DFT results

beta′-Mg9Si5 (at 300 K) was studied in r2SCAN, where its frequency below which heat is carried in 100 nm grains (50%) equals 73 cm-1 and its frequency below which heat is carried in 100 nm grains (90%) equals 226 cm-1.

Within r2SCAN, LiNbO3-type MgTiO3 (space group R3c) (at 300 K) is found to have a frequency below which heat is carried in 100 nm grains (50%) of 144 cm-1 and a frequency below which heat is carried in 100 nm grains (90%) of 318 cm-1.

Within r2SCAN+rVV10, ZrOTe (space group P4/nmm) (at 300 K) is found to have a frequency below which heat is carried in 100 nm grains (50%) of 84 cm-1 and a frequency below which heat is carried in 100 nm grains (90%) of 438 cm-1.

Within r2SCAN, PtAlCrO6 (space group P4_2nm) (at 300 K) is found to have a frequency below which heat is carried in 100 nm grains (50%) of 120 cm-1 and a frequency below which heat is carried in 100 nm grains (90%) of 277 cm-1.

Within r2SCAN+rVV10, CrNbS5 (space group P2_1/m) (at 600 K) is found to have a frequency below which heat is carried in 100 nm grains (50%) of 80 cm-1 and a frequency below which heat is carried in 100 nm grains (90%) of 164 cm-1.

Within r2SCAN+U, HTB-FeF3 (at 300 K) is found to have a frequency below which heat is carried in 100 nm grains (50%) of 94 cm-1 and a frequency below which heat is carried in 100 nm grains (90%) of 355 cm-1.

LiSr2Fe2N3 (space group C2/c) (at 600 K) was studied in r2SCAN, where its frequency below which heat is carried in 100 nm grains (50%) equals 74 cm-1 and its frequency below which heat is carried in 100 nm grains (90%) equals 175 cm-1.

Within r2SCAN+rVV10, Ba3PtSe2 (space group Immm) (at 300 K) is found to have a frequency below which heat is carried in 100 nm grains (50%) of 49 cm-1 and a frequency below which heat is carried in 100 nm grains (90%) of 97 cm-1.

Within r2SCAN, Ba2CaCuGa2F14 (space group C2/c) (at 300 K) is found to have a frequency below which heat is carried in 100 nm grains (50%) of 44 cm-1 and a frequency below which heat is carried in 100 nm grains (90%) of 199 cm-1.

Ba2Ca2P2O (space group I4/mmm) (at 300 K) was studied in r2SCAN+rVV10, where its frequency below which heat is carried in 100 nm grains (50%) equals 68 cm-1 and its frequency below which heat is carried in 100 nm grains (90%) equals 277 cm-1.

Within r2SCAN, Sr2AlRuO6 (space group Fm-3m) (at 600 K) is found to have a frequency below which heat is carried in 100 nm grains (50%) of 150 cm-1 and a frequency below which heat is carried in 100 nm grains (90%) of 380 cm-1.

Within r2SCAN+rVV10, MnSeS (space group R3m) (at 600 K) is found to have a frequency below which heat is carried in 100 nm grains (50%) of 83 cm-1 and a frequency below which heat is carried in 100 nm grains (90%) of 132 cm-1.

Cu3TaTe3Se (space group R3m) (at 300 K) was studied in r2SCAN+rVV10, where its frequency below which heat is carried in 100 nm grains (50%) equals 41 cm-1 and its frequency below which heat is carried in 100 nm grains (90%) equals 86 cm-1.

Within r2SCAN, SrHgO2 (space group R-3m) (at 300 K) is found to have a frequency below which heat is carried in 100 nm grains (50%) of 54 cm-1 and a frequency below which heat is carried in 100 nm grains (90%) of 142 cm-1.

ZnInON (space group Pmc2_1) (at 600 K) was studied in r2SCAN, where its frequency below which heat is carried in 100 nm grains (50%) equals 78 cm-1 and its frequency below which heat is carried in 100 nm grains (90%) equals 164 cm-1.

Sr2ZnSbP (space group Cmc21) (at 600 K) was studied in r2SCAN+rVV10, where its frequency below which heat is carried in 100 nm grains (50%) equals 48 cm-1 and its frequency below which heat is carried in 100 nm grains (90%) equals 118 cm-1.

Within r2SCAN, CuU3O10 (space group P-1) (at 600 K) is found to have a frequency below which heat is carried in 100 nm grains (50%) of 53 cm-1 and a frequency below which heat is carried in 100 nm grains (90%) of 418 cm-1.

Within r2SCAN, ScInO3 (space group P6_3/mmc) (at 300 K) is found to have a frequency below which heat is carried in 100 nm grains (50%) of 144 cm-1 and a frequency below which heat is carried in 100 nm grains (90%) of 316 cm-1.

Within r2SCAN, Cu2ZnSnS4 (space group P-42m) (at 300 K) is found to have a frequency below which heat is carried in 100 nm grains (50%) of 56 cm-1 and a frequency below which heat is carried in 100 nm grains (90%) of 110 cm-1.

Sr6YSc(BO3)6 (space group R-3) (at 600 K) was studied in r2SCAN, where its frequency below which heat is carried in 100 nm grains (50%) equals 54 cm-1 and its frequency below which heat is carried in 100 nm grains (90%) equals 263 cm-1.

Sc2SeS2 (space group Immm) (at 600 K) was studied in r2SCAN, where its frequency below which heat is carried in 100 nm grains (50%) equals 99 cm-1 and its frequency below which heat is carried in 100 nm grains (90%) equals 213 cm-1.

Within r2SCAN+rVV10, SiTe (space group Cmc2_1) (at 300 K) is found to have a frequency below which heat is carried in 100 nm grains (50%) of 71 cm-1 and a frequency below which heat is carried in 100 nm grains (90%) of 255 cm-1.

Within r2SCAN, Li2EuGeS4 (space group I-42m) (at 300 K) is found to have a frequency below which heat is carried in 100 nm grains (50%) of 60 cm-1 and a frequency below which heat is carried in 100 nm grains (90%) of 204 cm-1.

FeS (space group Cmme) (at 600 K) was studied in r2SCAN+rVV10, where its frequency below which heat is carried in 100 nm grains (50%) equals 68 cm-1 and its frequency below which heat is carried in 100 nm grains (90%) equals 152 cm-1.